- AlSr4SbO8 (C2/m, #12): HSE06 calculated Eg 4.07 eV
- Pb6Ge5Sn (P3m1): LDA average DOS within approximately ±0.4 eV of the Fermi level 0.512 states/eV per atom
- PtCoFe2 (R3m, #160): r2SCAN magnetic moment per atom 2.01 μ_B/atom
- MgZnPI (P3m1): r2SCAN calculated smallest direct gap 1.294 eV
- cubic CaCsCl3, (110)-plane biaxial strain: +3%: PBEsol strain energy per atom 7.564 meV per atom, avg. in-plane stress (+ = tension) 1.305 GPa
- HfCSi2Te8 (P3m1, #156): PBE+D3(BJ) ΔEf 0.72 eV atom⁻¹
- ZnCu2GeTe4 (I-42m, #121): vdW-DF2 (remark: doubtful: it includes the strain energy of another functional's geometry) ΔEf -0.02 eV atom⁻¹
- TiZrN2 (Pmmn, #59): PET-OMat-S (machine-learned potential) volume per atom 10.9 Å3/atom
- Sn2In3Pt3 (Pmm2, #25), (100)-plane biaxial strain: -1%: PBE (remark: doubtful: the k-mesh, or the interpolation on it, may be too coarse) strain energy per atom 1.422 meV per atom, avg. in-plane stress (+ = tension) -0.640 GPa
- SbAlP2 (R3m, #160): PBEsol frequency of the lowest Γ-point optical mode (negative values denote imaginary frequencies) 47.68 1/cm
- GeO2 (I-4m2, #119): PBE calculated smallest direct gap 3.421 eV; vs expt.: GeO2 (rutile, P42/mnm): band gap 4.68 eV
- Zn5S4Se (R3m, #160), external pressure of 12 GPa: PBEsol volume per atom 17.6 Å3/atom